the reaction Ru(Me-amd)2(CO)2* → Ru(Me-amd)(CO)2* + Me-amd* on Ru(10-15) precovered with 10.6 B per nm², 1.69 nm² cell, Me-amd: N,N'-dimethylacetamidinate | harmonic transition-state theory on optB88-vdW//rev-vdW-DF2 (remark: the same calculation in rev-vdW-DF2 missed its lab check on clean surfaces' barriers; the surface itself rearranges; a bond is so stretched that an adsorbate may be little more than its pieces; the search may have missed a lower arrangement of the layer; only an estimate, as no saddle converged; may be too fast, as any rise to the separated fragments isn't counted) | log10(k<sub>f</sub>/s⁻¹) at 200 °C 10.0 | log10(k<sub>f</sub>/s⁻¹) at 300 °C 10.4 | log10(k<sub>f</sub>/s⁻¹) at 400 °C 10.7
formation of CH<sub>2</sub>CH<sub>2</sub>I* and H* from CH<sub>3</sub>CH<sub>2</sub>I* on the Rh(111) slab with Cp preadsorbed at a surface density of 1.9 nm⁻², supercell area of 1.57 nm² | harmonic transition-state theory on rev-vdW-DF2 (remark: this method missed its lab check on clean surfaces' barriers; only an estimate, as no saddle converged; further bonds break past the saddle) | log10(k<sub>f</sub>/s⁻¹) at 200 °C 5.7 | log10(k<sub>f</sub>/s⁻¹) at 300 °C 6.9 | log10(k<sub>f</sub>/s⁻¹) at 400 °C 7.7
CH<sub>3</sub>CHCH<sub>2</sub>* dissociation to CH<sub>3</sub>CCH<sub>2</sub>* + H* on the Ti<sub>5</sub>Si<sub>3</sub>(0001) surface exposing both Si and Ti | harmonic transition-state theory on RPBE//rev-vdW-DF2 (remark: the program warned about an electronic state) | log10(k<sub>f</sub>/s⁻¹) at 200 °C 4.4 | log10(k<sub>f</sub>/s⁻¹) at 300 °C 5.8 | log10(k<sub>f</sub>/s⁻¹) at 400 °C 6.9 | common logarithm of the rate constant of the back reaction in s⁻¹ per site, at 300 °C and unit coverages -2.4 | log10 of the probability of reaction per surface impingement from the gas at 300 °C -4.3
reaction Pt(CH3)2(Cp)* → Pt(CH3)(Cp)* + CH3* on Pt(111) | harmonic transition-state theory on rev-vdW-DF2 (remark: this method missed its lab check on barriers; an adsorbate's ring lies on the surface, and has nearly left its metal) | log10(k<sub>f</sub>/s⁻¹) at 200 °C 6.6 | log10(k<sub>f</sub>/s⁻¹) at 300 °C 7.6 | log10(k<sub>f</sub>/s⁻¹) at 400 °C 8.4 | common logarithm of the rate constant of the back reaction in s⁻¹ per site, at 300 °C and unit coverages 4.4
SiH(CH<sub>3</sub>)<sub>3</sub>* → SiH(CH<sub>3</sub>)<sub>2</sub>* + CH<sub>3</sub>* on iridium(111) with a preadsorbed acac layer of 3.1 acac per nm², 1.61 nm² cell, acac: acetylacetonate | harmonic transition-state theory on r2SCAN+rVV10//rev-vdW-DF2 (remark: the same calculation in rev-vdW-DF2 missed its lab check on clean surfaces' barriers; the layer has a lower arrangement that the search missed; the layer rearranges into a lower form than its reference; the search may have missed a lower arrangement of the layer; the barrier may be too low, as DFT didn't follow the whole path; may be too fast, as any rise to the separated fragments isn't counted) | log10(k<sub>f</sub>/s⁻¹) at 200 °C -15.9 | log10(k<sub>f</sub>/s⁻¹) at 300 °C -11.1 | log10(k<sub>f</sub>/s⁻¹) at 400 °C -7.7 | log10(reaction probability per collision from the gas) at 300 °C, site blocking by the layer ignored -23.9
Co(CH<sub>2</sub>CHCH<sub>2</sub>)(CO)<sub>3</sub>* + O* -> Co(CH<sub>2</sub>CHCH<sub>2</sub>)(CO)<sub>2</sub>* + CO<sub>2</sub>* on Co (0001) | harmonic transition-state theory on r2SCAN+rVV10//rev-vdW-DF2 (remark: the same calculation in rev-vdW-DF2 missed its lab check on barriers; a ligand is bound by another atom than usual; its magnetic state may differ from rev-vdW-DF2's; the saddle is only one stage's, and another may be higher; DFT didn't follow the whole path) | log10 of the forward reaction rate per site in s⁻¹ at unit coverages and 200 °C 0.4 | log10 of the forward reaction rate per site in s⁻¹ at unit coverages and 300 °C 2.5 | log10 of the forward reaction rate per site in s⁻¹ at unit coverages and 400 °C 4.0
the reaction CF3CCHC(CF2)O* → CF2CCHC(CF2)O* + F* on Al/Cu-terminated θ-CuAl2(101) | harmonic transition-state theory on rev-vdW-DF2 (remark: this method missed its lab check on barriers) | log10(k<sub>f</sub>/s⁻¹) at 200 °C 10.1 | log10(k<sub>f</sub>/s⁻¹) at 300 °C 10.5 | log10(k<sub>f</sub>/s⁻¹) at 400 °C 10.8 | common logarithm of the rate constant of the back reaction in s⁻¹ per site, at 300 °C and unit coverages -1.4
the reaction Al(N(CH3)2)F2* → AlF2* + N(CH3)2* on Al-terminated D023-ZrAl3(110) | harmonic transition-state theory on r2SCAN+rVV10//rev-vdW-DF2 (remark: the same calculation in rev-vdW-DF2 missed its lab check on barriers) | log10(k<sub>f</sub>/s⁻¹) at 200 °C 3.7 | log10(k<sub>f</sub>/s⁻¹) at 300 °C 5.4 | log10(k<sub>f</sub>/s⁻¹) at 400 °C 6.7 | common logarithm of the rate constant of the back reaction in s⁻¹ per site, at 300 °C and unit coverages 6.1 | log10 of the probability of reaction per surface impingement from the gas at 300 °C 0.0
C<sub>2</sub>H<sub>2</sub>* → 2 CH* over N-covered, Si-terminated Mo<sub>3</sub>Si(110) at an N density of 11.8 nm⁻², supercell area of 1.35 nm² | harmonic transition-state theory on rev-vdW-DF2 (remark: this method missed its lab check on clean surfaces' barriers; the surface itself rearranges; the layer rearranges into a higher form than its reference, and a lower one may exist; the layer has a lower arrangement that the search missed; the layer rearranges into a lower form than its reference; may include a further rebuilding of the surface) | log10(k<sub>f</sub>/s⁻¹) at 200 °C -0.4 | log10(k<sub>f</sub>/s⁻¹) at 300 °C 1.9 | log10(k<sub>f</sub>/s⁻¹) at 400 °C 3.6 | common logarithm of the rate constant of the back reaction in s⁻¹ per site, at 300 °C and unit coverages -3.8
HfNBr<sub>3</sub>* + H* → HfNBr<sub>2</sub>* + HBr* step on the (100) surface of HfN with mixed Hf/N termination | harmonic transition-state theory on RPBE//rev-vdW-DF2 (remark: freeing the products takes more than this barrier; a much lower path may exist; the path's real top is probably higher; only an estimate, as no saddle converged; a reactant or product has no intact minimum) | log10 of the forward reaction rate per site in s⁻¹ at unit coverages and 200 °C -16.7 | log10 of the forward reaction rate per site in s⁻¹ at unit coverages and 300 °C -11.4 | log10 of the forward reaction rate per site in s⁻¹ at unit coverages and 400 °C -7.8
SiH<sub>2</sub>I<sub>2</sub>* dissociation to SiHI<sub>2</sub>* and H* on the Ni/Si-terminated NiSi(111) surface at a preadsorbed I coverage of 5.2 nm⁻², supercell area of 1.16 nm² | harmonic transition-state theory on RPBE//rev-vdW-DF2 (remark: it may split as it lands; the layer rearranges into a higher form than its reference, and a lower one may exist; the reactant is unbound in this method, so this means little) | log10(k<sub>f</sub>/s⁻¹) at 200 °C -5.1 | log10(k<sub>f</sub>/s⁻¹) at 300 °C -2.1 | log10(k<sub>f</sub>/s⁻¹) at 400 °C 0.1
the reaction NH3* → NH2* + H* on Mo(110) precovered with 1.8 CH2CHCHCH2 per nm², 1.12 nm² cell | harmonic transition-state theory on r2SCAN+rVV10//rev-vdW-DF2 (remark: the same calculation in rev-vdW-DF2 missed its lab check on clean surfaces' barriers; the layer has a lower arrangement that the search missed) | log10(k<sub>f</sub>/s⁻¹) at 200 °C 6.1 | log10(k<sub>f</sub>/s⁻¹) at 300 °C 7.2 | log10(k<sub>f</sub>/s⁻¹) at 400 °C 8.0 | common logarithm of the rate constant of the back reaction in s⁻¹ per site, at 300 °C and unit coverages -4.3
reaction Al(acac)I* → AlI* + acac* on Al-terminated NiAl(100), acac: acetylacetonate | harmonic transition-state theory on RPBE//rev-vdW-DF2 | log10(k<sub>f</sub>/s⁻¹) at 200 °C 6.5 | log10(k<sub>f</sub>/s⁻¹) at 300 °C 7.8 | log10(k<sub>f</sub>/s⁻¹) at 400 °C 8.7 | common logarithm of the rate constant of the back reaction in s⁻¹ per site, at 300 °C and unit coverages 4.9
the reaction MoH2Cp2* → MoH2(Cp)* + (Cp)* on Mo/N-terminated β-Mo2N(001) | harmonic transition-state theory on rev-vdW-DF2 (remark: this method missed its lab check on barriers; an adsorbate's ring lies on the surface, and has nearly left its metal; it probably has a faster way to split) | log10(k<sub>f</sub>/s⁻¹) at 200 °C 12.0 | log10(k<sub>f</sub>/s⁻¹) at 300 °C 12.2 | log10(k<sub>f</sub>/s⁻¹) at 400 °C 12.4
reaction Ti(NH2)Cp2* + H* → Ti(NH2)(Cp)* + CpH* on N/Ti-terminated TiN(100) | harmonic transition-state theory on rev-vdW-DF2 (remark: this method missed its lab check on barriers; the saddle is only one stage's, and another may be higher; the barrier may be far too high, as the path may not begin at the reactant's lowest pose; DFT didn't follow the whole path) | log10 of the forward reaction rate per site in s⁻¹ at unit coverages and 200 °C 1.9 | log10 of the forward reaction rate per site in s⁻¹ at unit coverages and 300 °C 3.8 | log10 of the forward reaction rate per site in s⁻¹ at unit coverages and 400 °C 5.0 | common logarithm of the rate constant of the back reaction in s⁻¹ per site, at 300 °C and unit coverages 5.8
reaction Al(CH3)2Cl* → Al(CH3)2* + Cl* on Al-terminated γ-TiAl(110) precovered with 6.6 I per nm², supercell area of 1.37 nm² | harmonic transition-state theory on optB88-vdW//rev-vdW-DF2 (remark: the same calculation in rev-vdW-DF2 missed its lab check on clean surfaces' barriers; the surface itself rearranges; the layer rearranges into a higher form than its reference, and a lower one may exist; an adsorbed state may be short-lived; may include a further rebuilding of the surface; may be too fast, as any rise to the separated fragments isn't counted) | log10(k<sub>f</sub>/s⁻¹) at 200 °C 4.6 | log10(k<sub>f</sub>/s⁻¹) at 300 °C 5.9 | log10(k<sub>f</sub>/s⁻¹) at 400 °C 6.8
the reaction SiH4* → SiH3* + H* on Si-terminated tetragonal MoSi2(112) precovered with 8.1 Cl per nm², 1.24 nm² cell | harmonic transition-state theory on rev-vdW-DF2 (remark: this method missed its lab check on clean surfaces' barriers; the surface itself rearranges; the layer has a lower arrangement that the search missed; the layer rearranges into a higher form than its reference, and a lower one may exist; may include a further rebuilding of the surface; a lower path, on which other bonds change too, may exist) | log10(k<sub>f</sub>/s⁻¹) at 200 °C -1.8 | log10(k<sub>f</sub>/s⁻¹) at 300 °C 0.4 | log10(k<sub>f</sub>/s⁻¹) at 400 °C 2.0
N(CH<sub>3</sub>)<sub>2</sub> ligand loss, Al(N(CH<sub>3</sub>)<sub>2</sub>)3* → Al(N(CH<sub>3</sub>)<sub>2</sub>)2* + N(CH<sub>3</sub>)<sub>2</sub>*, on the Al-terminated RuAl(100) surface carrying 11.2 preadsorbed F atoms per nm², supercell area of 1.61 nm² | harmonic transition-state theory on r2SCAN+rVV10//rev-vdW-DF2 (remark: the same calculation in rev-vdW-DF2 missed its lab check on clean surfaces' barriers; the layer rearranges into a higher form than its reference, and a lower one may exist; the barrier may be too high, as the path starts above the reactants' lowest state; the search may have missed a lower arrangement of the layer; may be too fast, as any rise to the separated fragments isn't counted) | log10(k<sub>f</sub>/s⁻¹) at 200 °C -0.3 | log10(k<sub>f</sub>/s⁻¹) at 300 °C 2.4 | log10(k<sub>f</sub>/s⁻¹) at 400 °C 4.4
Al(CH<sub>3</sub>)<sub>2</sub>Cl(ad) → Al(CH<sub>3</sub>)<sub>2</sub>(ad) + Cl(ad) on Al/Ir-terminated IrAl(110) precovered with PF<sub>3</sub> at 2.9 × 10¹⁴ cm⁻², supercell area of 1.02 nm² | harmonic transition-state theory on RPBE//rev-vdW-DF2 (remark: a bond is so stretched that an adsorbate may be little more than its pieces; it may split as it lands; no saddle was found on the path; may be too fast, as any rise to the separated fragments isn't counted) | log10(k<sub>f</sub>/s⁻¹) at 200 °C 9.9 | log10(k<sub>f</sub>/s⁻¹) at 300 °C 10.6 | log10(k<sub>f</sub>/s⁻¹) at 400 °C 11.1
H* + MoF<sub>2</sub>* → HF* + MoF* on Si-terminated Mo<sub>5</sub>Si<sub>3</sub>(110) | harmonic transition-state theory on r2SCAN+rVV10//rev-vdW-DF2 (remark: the same calculation in rev-vdW-DF2 missed its lab check on barriers; the saddle is only one stage's, and another may be higher; DFT didn't follow the whole path) | log10 of the forward reaction rate per site in s⁻¹ at unit coverages and 200 °C -0.2 | log10 of the forward reaction rate per site in s⁻¹ at unit coverages and 300 °C 2.2 | log10 of the forward reaction rate per site in s⁻¹ at unit coverages and 400 °C 3.9 | common logarithm of the rate constant of the back reaction in s⁻¹ per site, at 300 °C and unit coverages 11.0
CH<sub>3</sub>CHNHCH<sub>3</sub>* dissociation to CH<sub>3</sub>CNHCH<sub>3</sub>* + H* on the CoSi<sub>2</sub>(110) surface exposing both Co and Si | harmonic transition-state theory on rev-vdW-DF2 (remark: this method missed its lab check on barriers) | log10(k<sub>f</sub>/s⁻¹) at 200 °C 2.3 | log10(k<sub>f</sub>/s⁻¹) at 300 °C 4.1 | log10(k<sub>f</sub>/s⁻¹) at 400 °C 5.4 | common logarithm of the rate constant of the back reaction in s⁻¹ per site, at 300 °C and unit coverages 8.2
the reaction NiCl2* → NiCl* + Cl* on Si-terminated NiSi2(111) precovered with 15.6 Ni per nm², 1.15 nm² cell | harmonic transition-state theory on r2SCAN+rVV10//rev-vdW-DF2 (remark: the same calculation in rev-vdW-DF2 missed its lab check on clean surfaces' barriers) | log10(k<sub>f</sub>/s⁻¹) at 200 °C 7.7 | log10(k<sub>f</sub>/s⁻¹) at 300 °C 8.5 | log10(k<sub>f</sub>/s⁻¹) at 400 °C 9.1 | common logarithm of the rate constant of the back reaction in s⁻¹ per site, at 300 °C and unit coverages 11.9 | log10 of the probability of reaction per surface impingement from the gas at 300 °C 0.0
reaction TaH3(cyclo[CCHCHCHCH])(Cp)* → TaH3(Cp)* + cyclo[CCHCHCHCH]* on N-terminated ε-TaN(10-11) | harmonic transition-state theory on rev-vdW-DF2 (remark: this method missed its lab check on barriers; an adsorbate's ring lies on the surface, and has nearly left its metal; the saddle has no imaginary mode on a rigid slab; the barrier may be too low, as DFT didn't follow the whole path) | log10(k<sub>f</sub>/s⁻¹) at 200 °C 0.0 | log10(k<sub>f</sub>/s⁻¹) at 300 °C 2.5 | log10(k<sub>f</sub>/s⁻¹) at 400 °C 4.2
CH<sub>3</sub>CH<sub>2</sub>CHC_ads → CH<sub>3</sub>CHCHC_ads + H_ads on aluminum-terminated Ni<sub>2</sub>Al<sub>3</sub>(10-11) | harmonic transition-state theory on RPBE//rev-vdW-DF2 | log10(k<sub>f</sub>/s⁻¹) at 200 °C 2.6 | log10(k<sub>f</sub>/s⁻¹) at 300 °C 4.4 | log10(k<sub>f</sub>/s⁻¹) at 400 °C 5.7 | common logarithm of the rate constant of the back reaction in s⁻¹ per site, at 300 °C and unit coverages 2.1
reaction Ti(N(CH3)2)2Cl2* + SiH3* → Ti(N(CH3)2)2Cl* + SiH3Cl* on Si-terminated C49-TiSi2(021) (axes a < c < b) | harmonic transition-state theory on r2SCAN+rVV10//rev-vdW-DF2 (remark: the same calculation in rev-vdW-DF2 missed its lab check on barriers) | log10 of the forward reaction rate per site in s⁻¹ at unit coverages and 200 °C 0.7 | log10 of the forward reaction rate per site in s⁻¹ at unit coverages and 300 °C 2.8 | log10 of the forward reaction rate per site in s⁻¹ at unit coverages and 400 °C 4.3 | common logarithm of the rate constant of the back reaction in s⁻¹ per site, at 300 °C and unit coverages 10.8
reaction Al(CH3CH(CH2)CH3)2(acac)* → Al(CH3CH(CH2)CH3)2* + acac* on Al/Cu-terminated η2-CuAl(001) (axes b < c < a), acac: acetylacetonate | harmonic transition-state theory on optB88-vdW//rev-vdW-DF2 (remark: the same calculation in rev-vdW-DF2 missed its lab check on barriers; only an estimate, as no saddle converged) | log10(k<sub>f</sub>/s⁻¹) at 200 °C -3.2 | log10(k<sub>f</sub>/s⁻¹) at 300 °C -0.2 | log10(k<sub>f</sub>/s⁻¹) at 400 °C 1.9 | common logarithm of the rate constant of the back reaction in s⁻¹ per site, at 300 °C and unit coverages 5.8 | log10 of the probability of reaction per surface impingement from the gas at 300 °C 0.0
elementary step H<sub>2</sub>* → 2 H* on the Al-terminated (110) surface of Al<sub>3</sub>Ta bearing 10.0 preadsorbed C per nm², supercell area of 1.4 nm² | harmonic transition-state theory on RPBE//rev-vdW-DF2 (remark: the surface itself rearranges; the layer rearranges into a lower form than its reference; counts from the reactant's rearranged layer; may include a further rebuilding of the surface; a lower path may have been missed) | log10(k<sub>f</sub>/s⁻¹) at 200 °C 5.2 | log10(k<sub>f</sub>/s⁻¹) at 300 °C 6.0 | log10(k<sub>f</sub>/s⁻¹) at 400 °C 6.5
reaction NbF<sub>5</sub>* → NbF<sub>4</sub>* + F* on Si-terminated NbSi<sub>2</sub>(10-12) precovered with 3.3 N(CH<sub>3</sub>)<sub>2</sub> per nm², supercell area of 1.53 nm² | harmonic transition-state theory on RPBE//rev-vdW-DF2 (remark: the surface itself rearranges; an adsorbed state may be short-lived; the search may have missed a lower arrangement of the layer; may be too fast, as any rise to the separated fragments isn't counted; the reactant is unbound in this method, so this means little) | log10(k<sub>f</sub>/s⁻¹) at 200 °C 12.7 | log10(k<sub>f</sub>/s⁻¹) at 300 °C 12.7 | log10(k<sub>f</sub>/s⁻¹) at 400 °C 12.7